DFT results

When YGa3N4 (Pm-3m, #221) (constrained to the YSc3N4 lattice) is calculated with DFT (r2SCAN), the bulk modulus K is 116 GPa. We ran hybrid DFT (HSE06) on 3C-silicon carbide and found that its calculated electronic band gap is 2.26 eV. Experimentally, it has a band gap of 2.36 eV (3C, 298 K). We ran DFT (PBEsol) on Na3Li2F5 (R-3m) (+4.5% uniaxial strain along [0001], other dimensions held) and found that its electron effective mass m* is 0.67 mₑ. When Hg2Cd4Se5Te (P3m1, #156) is calculated with WC (remark: doubtful: it includes the strain energy of another functional's geometry), the formation energy per atom is -0.42 eV per atom. When Mg3VO4 (Pm-3m, #221) is calculated with vdW-DF-C09, the formation energy per atom is -2.68 eV per atom. We ran DFT (LDA) on Pt4Au3 (R3m, #160) and found that its unit-cell parameter a is 2.787 angstrom, its lattice parameter c is 48.62 angstrom, its crystallographic density D_x is 20.88 g/cc, its average nearest-neighbor distance ⟨d_NN⟩ is 2.776 angstrom, its smallest first-neighbour distance of platinum is 2.760 angstrom and its distance from platinum to the furthest atom in its first coordination sphere is 2.837 angstrom. When zinc-blende GaP (F-43m) is calculated with DFT (PBEsol), the bulk modulus K is 85 GPa. As measured, it has a bulk modulus of 88 GPa (zincblende). When ZrMoWTiO8 (Pm) is calculated with DFT (PBEsol), the mean atomic volume is 11.4 A^3/atom. When W2NbCrN4 (P3m1, #156) (+2% isotropic strain within the (0001) plane) is calculated with CHGNet 0.3.0 (machine-learned potential), the mean atomic volume is 10.3 A^3/atom. When Ga2B2N3Sb (Amm2, #38) (constrained to the Al2B2N3Sb lattice) is calculated with DFT (PBE), the average nearest-neighbor distance ⟨d_NN⟩ is 1.678 angstrom and the average distance from the Ga site to its 2 nearest neighbors is 1.877 angstrom. When SnCdS2 (R-3m, #166) (constrained to the PbCdS2 lattice) is calculated with HSE06@PBE, the calculated electronic band gap is 0.80 eV. When Ag2MnSiO4 (P-3m1, #164) is calculated with PBE+U, the DOS within ~0.2 eV of E_F is 0.171 states/eV per atom, the spin polarisation near the Fermi level is 59.05 % and the maximum local spin moment is 3.285 μB. We ran DFT (PBE) on Ba2SnZrO6 (P4/mmm) (remark: doubtful) and found that its reciprocal of the direction-averaged inverse hole effective mass is 1.205 mₑ. When rock-salt lanthanum antimonide (+1% isotropic strain within the (001) plane) is calculated with revPBE+D3(BJ)-ATM, the lowest zone-center optical phonon frequency (negative if imaginary) is 120.3 cm-1. When a freestanding sheet of NbSe2 (niobium diselenide) (+2.4% in-plane biaxial strain) is calculated with GFN1-xTB (tight binding), the lowest zone-center optical phonon frequency (negative if imaginary) is 105.7 cm-1. We ran DFT (PBE) on ZrW4Ti3Si8 (Pm) (-1.5% uniaxial strain along [100]) and found that its DOS within ~0.4 eV of E_F is 0.599 states/eV per atom, its maximum local spin moment is 0.000 μB, its strain-induced change in total energy is 1.719 meV atom⁻¹ and its uniaxial stress σ (positive in tension) is -2.686 GPa.